According to r2SCAN+D3(BJ), a neutral K interstitial in KNaPdS2 (Cmc21) (50-atom cell, from the pure elements) has a formation enthalpy of 0.61 eV.
According to PET-OMat-S+D3(BJ) (machine-learned potential), a neutral Sc_{i} center in monoclinic Ga2Sc2GeO8 (C2/m, No. 12) (26-atom cell, chemical potentials of the pure elements) has a formation enthalpy of -1.74 eV.
According to r2SCAN, a neutral Sc_{Cu} center (site 3 of 3) in orthorhombic Cu5Sc6Mg (Cmmm, No. 65) (36-atom cell, chemical potentials of the pure elements) has a formation enthalpy of 1.69 eV.
According to PBEsol, a neutral Sr_{Ba} center in trigonal Zn2AgSr3Ba3 (P31m, No. 157) (27-atom cell, chemical potentials of the pure elements) has a formation enthalpy of -0.04 eV.
According to PBEsol, a neutral O_{i} center in trigonal PbPtAsO6 (P312, No. 149) (27-atom cell, chemical potentials of the pure elements) has a formation enthalpy of 1.49 eV.
According to r2SCAN+D3(BJ)-ATM, a neutral V_{Cd} center in rhombohedral CdK4Br6 (R-3c, No. 167) (44-atom cell, chemical potentials of the pure elements) (remark: doubtful: it includes the strain energy of another functional's geometry) has a formation enthalpy of 5.36 eV.
At the r2SCAN+D3(BJ)-ATM level, a neutral O_{i} center in tetragonal Ga2RuV5 (P-4m2, No. 115) (32-atom cell, chemical potentials of the pure elements) shows a formation enthalpy of -2.46 eV.
According to MACE-MPA-0 (machine-learned potential), a neutral V_{Ti} center (12-fold site) in rhombohedral Co7Ti4Ge3Si3 (R3m, No. 160) (34-atom cell, chemical potentials of the pure elements) has a formation enthalpy of 3.00 eV.
According to vdW-DF2, a neutral Al_{As} center in orthorhombic Al4PAs2Sb (Amm2, No. 38) (32-atom cell, chemical potentials of the pure elements) (remark: doubtful: it includes the strain energy of another functional's geometry) has a formation enthalpy of 2.72 eV.
According to HSE06, a neutral V_{Ag} center in trigonal InZnAg (P3m1, No. 156) (27-atom cell, chemical potentials of the pure elements) (remark: doubtful: it includes the strain energy of another functional's geometry) has a formation enthalpy of 0.61 eV.
According to HSE06, a neutral Al_{Co} center in orthorhombic Al3Co (Cmcm, No. 63) (24-atom simulation cell, Al-rich chemical potentials) (remark: doubtful: it includes the strain energy of another functional's geometry) has a formation enthalpy of 1.04 eV.
At the PET-OMAD-S (machine-learned potential) level, a neutral Rh_{Zn} center in tetragonal Zn4Pt2Rh (I4/mmm, No. 139) (28-atom cell, chemical potentials of the pure elements) (remark: doubtful: it relaxed to a cell whose proportions differ from the given one's by over 8%) shows a formation enthalpy of 1.93 eV.